{"formula": "substitutional Sc at a top-layer Al site of the Al/Ir-terminated IrAl(110) surface", "xc": "rev-vdW-DF2", "Sc height above the topmost atoms of the clean surface [Å]": 0.21, "off-center displacement of Sc [Å]": 0.21, "shortest Sc–Ir distance [Å]": 2.72, "shortest Sc–Al distance [Å]": 2.99, "Bader effective charge of Sc [e]": 1.50, "maximum host-atom displacement [Å]": 0.09}